Simulation summary

* Al3Ga3P2As3Sb (space group Cm): DFT-LDA (remark: doubtful: it includes the strain energy of another functional's geometry) ΔH_mix relative to Ga6P2As3Sb (Cm) and Al6P2As3Sb (Cm) -0.181 meV atom⁻¹